Q: What does r²SCAN on HSE06 geometries give for Ga-site Pt (Pt$_\text{Ga}$) in hexagonal GaN (charge -1, spin 1, about C3v symmetry, nucleus: N with 4 Ga at 1.93 to 1.96 Å, 4.96 Å from the atom with the most spin, mean of 6 alike) (remark: in a test radical the isotropic part was over 25% off the all-electron value)?
A: The isotropic ¹⁴N hyperfine coupling a is 2.36 MHz and the axial ¹⁴N hyperfine coupling b (A∥ = a + 2b) is 0.30 MHz.

Task: estimate the HISS result for a regular Si atom (as a self-trapping site) near the interface of SiO2 on Si(001) (model 3) (3.4 Å into the amorphous SiO2 from interface 2, at a site bonded to 4 O, Fermi level at the VBM of Si) (remark: one site in one model; not checked against measurements).
Answer: formation energy from the neutral site as built (charge 0) 0.00 eV

Q: What does HSE give for the Si-Cl pair (Si$_\text{Zr}$–Cl$_\text{O}$) in monoclinic O$_2$Zr in No. 14 (charge 0, spin 1/2, on the O site with 3 Zr at a mean 2.09 Å, about C1 symmetry, nucleus: Zr with 7 O at 2.05 to 2.32 Å, 5.65 Å from the atom with the most spin) (remark: this charge is never the stable one)?
A: The net spin on the atom (in its Voronoi cell) is 0.007 electrons, the net s spin on the atom (in its PAW sphere) is 0.002 electrons and the net d spin on the atom (in its PAW sphere) is 0.005 electrons.

Task: estimate the r²SCAN+rVV10 result for the band of the Si-O stretch of O bonded to Si and Zn (mixed with the Zn-O stretch of O bonded to Si and Zn; one mode per cell) at the reacting site before the step Zn-O-H* + HfCl4 → Zn-O-HfCl3* + HCl (earlier: ZnMe2 binds at O-H and loses Me as CH4, then H2O replaces the grafted group's Me with OH, releasing CH4) on low-cristobalite SiO$_2$(101) (single-silanol coverage: 4.9 nm⁻²) (cell area 1.6 nm²) (remark: not checked against measurements).
Answer: infrared intensity (per cell, field normal to the surface) 170 km/mol

Task: estimate the DD-PBE0 on HSE06 geometries result for Ga-site Au (Au$_\text{Ga}$) in monoclinic Ga$_2$O$_3$ (charge -1, spin 1/2, on the Ga site with 6 O at a mean 2.00 Å, about C1 symmetry, nucleus: Ga with 4 O at 1.80 to 1.86 Å, 3.37 Å from the atom with the most spin) (remark: the isotropic part lacks core polarization).
Answer: isotropic ⁶⁹Ga hyperfine coupling a 13.4 MHz and axial ⁶⁹Ga hyperfine coupling b (A∥ = a + 2b) 2.06 MHz

Q: What does r²SCAN give for Bi_W substitutional defect in amorphous WSi$_2$ (mean across local environments, one per site) (remark: not checked against measurements; a learned potential made the glass; some hops don't start from their lowest state; some hops differ from the host atom's; sites were chosen for an easy hop of the host's atom)?
A: The binding energy to a neighbouring W vacancy (positive if they attract) is 1.19 eV.

Q: What does PBEsol on rescaled r²SCAN geometries give for Ar in an interstitial position (Ar$_\text{i}$) in hexagonal TaN (tantalum nitride) in No. 189 (most favorable site, Ar coordination: 4 Ta + 6 N, reference state: Ar(g)) (remark: not checked against measurements; the small cell strains the interstitial, raising its energy)?
A: The solution energy (without zero-point energy) is 12.67 eV and the solution energy (with zero-point energy from r2SCAN) is 12.75 eV.

Q: What does RPBE give for Nb/Mo(110), single adatom at a close-packed step (remark: the same calculation in r2SCAN+rVV10 missed its lab check on metal adatoms)?
A: The adsorption energy at the step's foot, from the free atom (negative if bound) is -6.372 eV.

Q: What does HSE06 on r²SCAN geometries give for an O atom (bonded to 2 In and 2 Ga; 2.98 Å from the defect) at an O vacancy holding two H (charge +2; as one H on metal and a hydroxyl; the missing O was bonded to 1 In and 2 Ga; nearest metals Ga at 1.8 Å, Ga at 1.9 Å, In at 2.3 Å, Ga at 3.1 Å and Ga at 3.3 Å) in a-InGaO (In:Ga = 1:5) (remark: such values missed their lab check; a learned potential made the glass; the sign means little, as η is near 1)?
A: The quadrupole coupling C_Q of ¹⁷O is 1.84 MHz.

Q: What does HISS give for the Li-Sn pair (Li$_\text{i}$–Sn$_\text{Hf}$) in monoclinic HfO$_2$ in No. 14 (spin-polarized, total moment 0 μB at charge state +1 and 1 μB at charge state 0) (remark: one charge is never the lowest (negative U); from an extrapolated curve; such barriers missed their lab check, and real ones can be far lower)?
A: The classical capture barrier from the configuration-coordinate curves (electron capture at charge +1) is 0.01 eV and the Marcus capture barrier (electron capture at charge +1) is 0.01 eV.

Q: What does r²SCAN on r²SCAN+rVV10 geometries give for the reaction Si-O + H2S → Si-SH + H-O of one molecule with one Si-O bond in amorphous Si2N2O (at one 1.63 Å bond picked for a low transition state and for a low product, with the attacked Si bonded to 3 O and 1 N, and the leaving O to 2 Si at an angle of 120° to the bond) (remark: not checked against measurements; a learned potential made the glass)?
A: The energy of the molecule beside the bond before it reacts (relative to the free gas and the empty glass) is 0.50 eV.

Task: estimate the LAK on r²SCAN geometries result for an In atom (bonded to 6 O; 3.91 Å from the defect) at interstitial H (charge -1; as a hydroxyl; nearest metals Ga at 2.5 Å, Ga at 2.5 Å, In at 2.6 Å, In at 2.7 Å and In at 2.8 Å) in amorphous In-Ga-Zn oxide (In:Ga:Zn = 4:1:1) (remark: such values missed their lab check, which had only other elements; a learned potential made the glass; the structure isn't a minimum in HSE06; metals trap two of the electrons, and in HSE06 such forms are almost never as stable as charge +1).
Answer: quadrupole coupling C_Q of ¹¹⁵In -162 MHz

Q: What does r²SCAN-D4//ωB97X-D3(BJ) give for the gas-phase abstraction Al(CH3CH(CH3)O)(CH3)2 + O → Al(CH3CH(CH2)O)(CH3)2 + OH (remark: the same calculation in ωB97M-V missed its lab check on activation energies; the saddle lies below the separated products)?
A: The activation enthalpy at 298 K (from separated reactants, triplet path) is -191.0 kJ/mol.

Task: estimate the harmonic transition-state theory on RPBE//rev-vdW-DF2 result for the reaction Rh(acac)(cod)* → Rh(acac)* + cod* on Rh(111) precovered with 11.4 Al per nm² (1.57 nm² cell, acac: acetylacetonate, cod: 1,5-cyclooctadiene) (remark: the layer has a lower arrangement that the search missed; the barrier may be far too high, as the path may not begin at the reactant's lowest pose; the saddle has no imaginary mode on a rigid slab; the surface itself rearranges; the search may have missed a lower arrangement of the layer; may be too fast, as any rise to the separated fragments isn't counted).
Answer: log10 of the reaction probability per collision from the gas (300 °C) 0.0

Task: estimate the rev-vdW-DF2 result for NH$_2$ dissociation to NH + H on Ir(111) with 7.8 preadsorbed NH per nm² (surface cell area 1.03 nm²) (remark: the layer has a lower arrangement that the search missed; the barrier may be far too high, as the path may not begin at the reactant's lowest pose; the barrier may be too low, as DFT didn't follow the whole path).
Answer: magnitude of the transition state's imaginary frequency (rigid slab) 805 cm-1

Q: What does HSE give for a P self-interstitial (P$_\text{i}$) in 3C-GaP (spin-polarized, total moment 0 μB at charge state +1 and 1 μB at charge state 0, not the lowest-energy structure but a metastable one at charge state +1)?
A: The transition level above valence band (+1/0) is 0.45 eV and the transition level below conduction band (+1/0) is 1.81 eV.